Calculated properties

[PBEsol] KLiNb2Se4 (P-3m1), +3% [11-20] uniaxial strain, lateral dimensions fixed: mean distance to the nearest neighbour = 2.692 Å, shortest distance from K to its first shell of neighbours = 3.200 Å, longest distance from K to its first shell of neighbours = 3.628 Å
[PBE+D3(BJ)] ScBN2 (Cm), in the AlBN2 lattice: mean distance to the nearest neighbour = 1.671 Å, mean distance from the Sc site to its first shell of neighbours = 2.103 Å
[PBE] CoNi3Si8 (Cmmm), +2% uniaxial strain along [001], other dimensions held: mean distance to the nearest neighbour = 2.334 Å, shortest distance from Si to its first shell of neighbours = 2.316 Å, longest distance from Si to its first shell of neighbours = 2.747 Å
[PBEsol] SnGe2SiO8 (Immm), +4.5% [001] uniaxial strain, lateral dimensions fixed: mean distance to the nearest neighbour = 1.859 Å, shortest distance from Si to its first shell of neighbours = 1.757 Å, longest distance from Si to its first shell of neighbours = 2.091 Å
[PBE] SrTiO3 (I4/mcm), in the SrHfO3 lattice: mean distance to the nearest neighbour = 2.225 Å, mean distance from the Ti site to its 6 nearest neighbours = 2.061 Å
[PBE] GaSe, 2D sheet: mean distance to the nearest neighbour = 2.480 Å, height between the outermost atoms = 5.313 Å, lattice constant a = 3.822 Å, lattice constant b = 22.53 Å, mean distance from the Se site to its 3 nearest neighbours = 2.508 Å
[PBEsol] FeCo2Ga (Cmmm), +3% biaxial (001) strain at constant perpendicular cell length: mean distance to the nearest neighbour = 2.478 Å, shortest distance from Fe to its first shell of neighbours = 2.463 Å, longest distance from Fe to its first shell of neighbours = 2.505 Å
[r2SCAN] La4ZrSi2O12 (R-3), -2.4% biaxial (0001) strain at constant perpendicular cell length: mean distance to the nearest neighbour = 1.938 Å, shortest distance from Si to its first shell of neighbours = 1.732 Å, longest distance from Si to its first shell of neighbours = 1.835 Å
[PBEsol] Tl3SbTe3 (R3m), shear strain of +6.75% between the [0001] and [11-20] directions: mean distance to the nearest neighbour = 3.003 Å
[PBEsol] In6PNAs4 (Pmm2), +2.4% biaxial (001) strain at constant perpendicular cell length: mean distance to the nearest neighbour = 2.486 Å, shortest distance from As to its first shell of neighbours = 2.638 Å, longest distance from As to its first shell of neighbours = 2.720 Å
[PBE+D3(BJ)] TeSe5 (C2), +2.4% biaxial strain in the (001) plane, other dimensions held: mean distance to the nearest neighbour = 2.479 Å, shortest distance from Te to its first shell of neighbours = 2.613 Å, longest distance from Te to its first shell of neighbours = 2.631 Å
[PBEsol] ZrTa2B3 (P-3m1), in the ZrTa2C3 lattice: mean distance to the nearest neighbour = 2.242 Å, mean distance from the B site to its 6 nearest neighbours = 2.256 Å